{"compound": "RhRuFe2", "space_group": "#225", "system": "(110)-oriented surface, slab: large", "method": "BEEF-vdW, on RPBE's structures", "energy of adsorption E_ad of nitrogen at the BEEF-vdW level [eV]": -0.76, "energy of adsorption E_ad of oxygen at the BEEF-vdW level [eV]": -0.65, "nitrogen adsorption energy minus oxygen adsorption energy with the BEEF-vdW functional [eV]": -0.11}
{"compound": "Ni3Sr2", "space_group": "#166", "system": "(0001)-oriented surface", "method": "BEEF-vdW, on RPBE's structures", "energy of adsorption E_ad of nitrogen at the BEEF-vdW level [eV]": 0.03}